Computed values

PBEsol on r²SCAN+rVV10 geometries gives the Au(111)/wz-Zn0.67Mg0.33O(0001)/Au(111) heterostructure under short-circuit conditions (thickness 8 cation planes, cation-ordered alloy (zigzag chains of the less abundant cation), fcc-Au strained in plane to the ferroelectric, atomically sharp interfaces, monodomain) (remark: the same calculation in r2SCAN+rVV10 missed its lab check; an electrode reconstructed; a band edge may be pinned at the Fermi level; includes any change in the interface's bonding) a change in electron barrier height on polarisation reversal (pointing away from the electrode minus towards it) of 0.49 eV.